Calculated properties

Task: estimate the r2SCAN result for CuYPO (No. 129).
Answer: bulk elastic modulus 98 GPa

Task: estimate the Boltzmann equation in r²SCAN+U result for CuBe2AlO4 (P-3m1) (temperature: 300, grain: 20).
Answer: average lattice thermal conductivity at room temperature from the Boltzmann transport equation with r2SCAN+U 86.22 W m⁻¹ K⁻¹, r2SCAN+U BTE phonon thermal conductivity κph in the direction of poorest heat conduction at room temperature 53.48 W m⁻¹ K⁻¹, ratio of κph along the most conductive direction to that along the least conductive (300 K, Boltzmann equation, r²SCAN+U) 1.92, mean relative phonon linewidth at room temperature (BTE, r2SCAN+U) 0.48 %, off-diagonal share of the phonon thermal conductivity at room temperature in an r2SCAN+U BTE calculation 0.35 % and mean phonon thermal conductivity κph at room temperature and 20 nm grain size calculated using r2SCAN with a Hubbard U correction 22.6 W m⁻¹ K⁻¹

Task: estimate the r2SCAN result for CsMgBr3 (cesium magnesium tribromide) (No. 221).
Answer: bulk elastic modulus 29 GPa

Task: estimate the r²SCAN+U result for CoBiTeO6 (No. 163).
Answer: enthalpy of formation -1.31 eV atom⁻¹

Q: What does r2SCAN give for the (100) surface of Nb6IrSi (Pm-3)?
A: The surface formation energy is 2.36 J m-2.

Q: What does r²SCAN, for the best-conducting or the mean polarisation give for CaBi3O6 (R-3)?
A: The Epl of the lowest plasmon mode (best-conducting or average polarization) is 1.72 eV.

Q: What does r2SCAN give for NbZr2Se (No. 129) (spin-orbit: if heavy)?
A: The r2SCAN logarithmically averaged phonon energy ħω_log, with the spin-orbit coupling correction if any is 13.1 meV, the defect-free London length λL calculated with r2SCAN, including the spin-orbit correction if any is 71 nm, the coherence length ξ of the defect-free superconductor from r2SCAN, with any correction for spin-orbit interaction is 56 nm, the relative spread of the superconducting gap over the Fermi surface (r2SCAN, with any SOC correction) is 49 % and the λ⟨ω²⟩ (r2SCAN, with any SOC correction) is 178 meV².

Task: estimate the r2SCAN result for W5O14 (No. 65).
Answer: minimum plasma frequency over polarization directions 0.58 eV, second-largest principal plasma energy ħω_p as a fraction of the largest 0.82, solar-weighted absorptance of a planar surface 58 %, visible light transmission (VLT) at 200 nm film thickness 59 %, −ε′/ε″ (555 nm) 0.00 and R at 555 nm 3 %

Task: estimate the r2SCAN result for Ga (elemental gallium) (No. 166) (no spin).
Answer: enthalpy of formation 0.05 eV atom⁻¹

Q: What does r2SCAN give for Sc4Ga4Ti7GeNb4Sb4O48 (No. 8)?
A: The enthalpy of formation is -2.73 eV atom⁻¹.

Q: What does r2SCAN give for Sn2BaP2 (No. 166) (no spin)?
A: The density is 5.20 g/cc and the cohesive energy is 3.65 eV atom⁻¹.

Q: What does r2SCAN give for AgMg2B3 (No. 63)?
A: The density is 4.49 g/cc, the signed distance to the hull of all other phases (positive above) is 94 meV per atom, the cohesive energy is 4.24 eV atom⁻¹ and the Fermi-level density of states is 0.24 per eV per atom.

Q: What does r2SCAN give for InCd2Mg2AsSe4 (No. 160)?
A: The total magnetic moment per atom is 0.00 Bohr magnetons per atom.

Task: estimate the r2SCAN result for NbVO2 (R-3m).
Answer: enthalpy of formation -2.19 eV atom⁻¹

Task: estimate the Meep, on r²SCAN result for Ir2NiLa3P3 (No. 109) (gap: HSE06, wavelength: 248, period: 100, width: 30, height: 150).
Answer: polarization extinction ratio (PER) of the wire grid at 248 nm 35.7 dB and transmission of the wire grid at 248 nm 43 %

Q: What does r²SCAN+rVV10 give for KTlSe (P21/m)?
A: The bulk elastic modulus is 18 GPa.